First-principles data

(001)Si/SiO₂ structure (model no. 2), Si atom (bonded to 4 Si at 2.32 to 2.39 Å; 2.5 Å from the defect's centre; 1.4 Å into the Si from the interface) at an O vacancy with added H (charge 0; spin moment 1 μB; 1.1 Å into the Si from the interface) in a stack | PBEsol ΔSCF on HSE06 geometries (remark: atoms' shifts narrowly missed their lab check; one small model of the interface; the passivant doesn't stay bonded at the defect; the frozen core made Si's shifts 12% too large in test molecules) | initial-state component of the Si 2p binding-energy shift, referenced to the average peak position inside the pristine silicon: -0.30 eV | screening contribution to the Si 2p binding-energy shift with respect to the average inside the silicon without the defect: 0.09 eV